Computed values

Crystal  Symmetry  Case  Method  Remark  Result
ZnO  -  interstitial P (P_i)  r2SCAN meta-GGA  -  nearest-neighbour P–O distance, charge state +1 1.59 angstrom; nearest-neighbour P–O distance, charge state 0 1.61 angstrom
2H-MoSe2  P63/mmc  C on Se's site  r²SCAN+rVV10  -  QTAIM charge of the C atom with the defect in the 0 charge state -0.97 e; QTAIM charge of the C atom with the defect in the -1 charge state -1.02 e
clean (110) surface of molybdenum  -  reaction Ru(EtCp)2 → C14H17Ru* + H* (by C-H scission; Ru(EtCp)2 = bis(ethylcyclopentadienyl)ruthenium) at a full inhibitor layer of trimethoxy(propyl)silane (bound by Si(nPr)(OMe)3 → SiC5H13O2* + CH2O* + ½ H2; 2.0 per nm²), A = 1.54 nm² per cell  rev-vdW-DF2//r²SCAN+rVV10  not checked against measurements  adsorbed-product state energy with respect to the isolated reactants -0.31 eV
pristine (110) facet of Ta  -  ordered monolayer of the thiol C6H6S (R-SH → RS* + ½ H2, R = phenyl)  optB88-vdW on rev-vdW-DF2 geometries  this kind of calculation missed its lab check; at one density or more, a packing with broken molecules is lower, so the layer may not last  surface coverage that minimizes the energy per molecule (out of 3.72, 4.35 and 5.21) 3.72 molecules/nm²
polar orthorhombic (Pca21) ZrO2 with Ti on 6.25% of the cation sites  -  uniform cation-plane-crossing switching path through Pbcm (oxygen crosses), (111) film, ε_biax = -2%, one quasirandom Zr30Ti2O64 cell  r2SCAN meta-GGA  the same calculation in r2SCAN+rVV10 missed its lab check; real films switch at far lower fields  intrinsic switching field from the maximum slope of the energy path, forward 12.9 MV/cm; intrinsic coercive field from the maximum slope of the switching path, backward 12.5 MV/cm
a-SiCN:H (39 at.% H, Si36N22C28H54)  -  one Ne atom, transition-state structure in one cell's limiting constriction, whose centre lies 2 Å from the nearest atom of the undistorted network, shortest contact 2.13 Å from guest Ne to host H  r²SCAN+rVV10  the glass is a bond-switching model  harmonic vibrational frequency of the guest's highest mode with the glass atoms frozen 190 cm-1; 2nd highest harmonic frequency of the guest (host atoms fixed) 120 cm-1
a free-standing (100) film of 6 cation layers cut from polar orthorhombic (Pca21) HfO2  -  polar axis c, in-plane lattice relaxed, with areas as cut, bare  r²SCAN on r²SCAN+rVV10 geometries  not checked against measurements; the film left that phase as it relaxed, and what it became depends on the search  slab energy in excess of the bulk crystal divided by the total area of both surfaces 1.264 J/m2; energy with respect to the bulk monoclinic (P21/c) phase 393.9 meV per cation; magnitude of the vacuum-level offset between the two faces 0.00 eV
inward diffusion of H at the Al/Rh-terminated RhAl(110) surface  -  1.3 H atoms/nm², from its most stable site on the surface to that up to 2.15 Å deep, no tunneling  r²SCAN+rVV10 + harmonic transition-state theory on rescaled rev-vdW-DF2 geometries and vibrations  not checked against measurements  log₁₀(k/s⁻¹) at 200 °C -1.5; log₁₀(k/s⁻¹) at 300 °C 1.1; log₁₀(k/s⁻¹) at 400 °C 2.9
alpha-quartz SiO2  P3_221, no. 154  pair made of substitutional F on the O site and a vacant Si site (F_O–Va_Si), most stable configuration of each charge state  HSE06 hybrid DFT  depends on the cell's size; not checked against measurements  V_rel (q = -1, E_F = VBM) -2.1 Å3; defect relaxation volume in charge state -1 at E_F = E_CBM -19.0 Å3; strain derivative of the defect formation energy, dE_f/dε, for biaxial tension in the (001) plane, q = -1, E_F at the VBM -87 meV/%; strain sensitivity of the defect formation energy under [100] uniaxial tensile stress, signed minimum over orientations (q = -1, Fermi level at VBM) -71 meV/%; maximum strain derivative of the defect formation energy over orientations, uniaxial tension along [100], charge state -1, Fermi level at the VBM -5 meV/%
the reaction TiF4* → TiF3* + F* on Al-terminated γ-TiAl(110)  -  -  rev-vdW-DF2  -  d(Ti–F) at the transition state for the bond being cleaved 3.14 angstrom; absolute value of the transition-state imaginary frequency, frozen slab 162 cm-1; q_ads(TS), net Bader charge -2.36 e; zero-point vibrational energy correction to the forward reaction barrier -0.04 eV
free-standing (100) slab of monoclinic (P21/c) ZrO2 with 6 cation layers  -  in-plane cell optimized, areas taken as A_0 (as cut), no surface passivation  r²SCAN+rVV10  not checked against measurements  out-of-plane distance between metal-ion layers 1 and 2, numbered from each free surface and averaged over the two 2.219 angstrom; out-of-plane distance between metal-ion layers 2 and 3, numbered from each free surface and averaged over the two 2.813 angstrom; out-of-plane distance between metal-ion layers 3 and 4, numbered from each free surface and averaged over the two 2.262 angstrom
BuSH adsorbed on bare Cu(111)  -  adsorbed as the whole molecule, 1.14 per square nanometre  r²SCAN+rVV10  -  Q_Bader(adsorbate), net 0.06 e; adsorption-induced work function change -1.13 eV